- Sb$_{4}$Ta$_{2}$O$_{11}$ (P$\bar{1}$), under biaxial strain of +1.5% in the (001) plane: PBEsol (remark: doubtful) effective mass of electrons 1.08 m_0
- GaYAg$_{2}$GeO$_{6}$ (C2), external pressure of 6 GPa: HSE06 effective mass of electrons 0.45 m_0
- InTlNa$_{2}$Br$_{4}$ (Imma): LDA effective mass of electrons 0.50 m_0
- Cd$_{8}$Mg$_{2}$S$_{6}$TeSe$_{3}$ (Pm), external pressure of 4 GPa: PBEsol effective mass of electrons 0.12 m_0
- PCl$_{2}$ (P$\bar{1}$): GLLB-SC effective mass of electrons 1.39 m_0
- AgC$_{2}$N$_{3}$ (Pnma): PBEsol (remark: doubtful) effective mass of electrons 0.69 m_0
- SiH$_{4}$ (I$\bar{4}$3m), under biaxial strain of -0.8% in the (111) plane: optPBE-vdW (remark: doubtful) effective mass of electrons 0.98 m_0
- Ga$_{8}$AsP$_{3}$Sb$_{4}$ (C2), lattice fixed to that of Al$_{8}$AsP$_{3}$Sb$_{4}$: r²SCAN effective mass of electrons 0.06 m_0
- SrCaFeH6 (F-43m): PBEsol effective mass of electrons 1.02 m_0
- Sr2AgO2Cl (R-3m): HSE06 effective mass of electrons 0.62 m_0
- Sn$_{5}$Al$_{6}$ (R$\bar{3}$c): r²SCAN (remark: doubtful) effective mass of electrons 0.08 m_0
- LaInAl2O6 (R32): PBEsol effective mass of electrons 0.34 m_0
- GaIn$_{6}$P$_{4}$As$_{3}$ (R3m): r²SCAN effective mass of electrons 0.04 m_0
- rutile SnO$_{2}$, -2.25% (100) biaxial strain, out-of-plane dimension fixed: TASK effective mass of electrons 0.28 m_0 [measured: unstrained SnO2 (P42/mnm): electron mass 0.3 m_e (density-of-states)]
- defect chalcopyrite CdAl2Se4 (I-4), +0.8% biaxial strain in the (001) plane: PBEsol effective mass of electrons 0.18 m_0
- CSe$_{2}$ (P4$_{2}$/mnm), +2.25% [110]/[001] shear strain: LAK effective mass of electrons 1.24 m_0
- I$_{2}$Br (C2), uniaxially strained by +1% along [100], zero transverse strain: PBEsol+D3(BJ) effective mass of electrons 0.72 m_0
- AuBa$_{2}$Se$_{2}$Br (R$\bar{3}$m): PBEsol effective mass of electrons 0.55 m_0
- Sc$_{2}$GeTe$_{4}$ (Fd$\bar{3}$m): LDA (remark: doubtful) effective mass of electrons 0.31 m_0
- Cs2KYBr6 (Fm-3m), +1.2% biaxial strain in the (001) plane: PBEsol (remark: doubtful: two programs disagree under PBEsol) effective mass of electrons 0.76 m_0
- Sc$_{2}$Ba$_{2}$O$_{5}$ (P4/mmm), external pressure of 6 GPa: PBEsol effective mass of electrons 0.68 m_0
- C7H7NO2Te4 (P21/c): r²SCAN+D3(BJ) (remark: doubtful) effective mass of electrons 3.30 m_0
- BaKP (F$\bar{4}$3m), +2.4% (110) biaxial strain, out-of-plane dimension fixed: LDA effective mass of electrons 0.23 m_0
- 21R-SiC (R3m), +6.75% shear strain between [1-100] and [0001]: PBEsol (remark: doubtful) effective mass of electrons 0.44 m_0 [measured: unstrained SiC (phase not stated): electron mass 0.6 m_e]
- Al$_{5}$PSb$_{4}$ (I$\bar{4}$): PBEsol (remark: doubtful) effective mass of electrons 0.33 m_0
- AsCl$_{5}$ (P2$_{1}$/c), lattice fixed to that of SbCl$_{5}$: r²SCAN+D3(BJ) effective mass of electrons 1.28 m_0
- PdO$_{2}$F$_{2}$ (P$\bar{1}$), +2.4% (100) biaxial strain, out-of-plane dimension fixed: r²SCAN+D3(BJ) effective mass of electrons 2.20 m_0
- Mg$_{4}$SSe$_{2}$Te (C222), uniaxially strained by -1.6% along [001]: PBEsol effective mass of electrons 0.20 m_0
- In$_{3}$YLa$_{2}$S$_{6}$ (C2/m), under biaxial strain of +2.25% in the (010) plane: r²SCAN (remark: doubtful) effective mass of electrons 1.84 m_0
- BaAgBiS3 (P21/m): PBEsol effective mass of electrons 0.37 m_0
- CoZnC$_{4}$N$_{4}$Se$_{4}$ (I$\bar{4}$): HSE06 effective mass of electrons 1.62 m_0
- GaKBr$_{6}$ (P1), lattice fixed to that of RbGaBr$_{6}$: EV93 (remark: doubtful: the k-points may have missed a band edge, or a crossing of bands) effective mass of electrons 2.20 m_0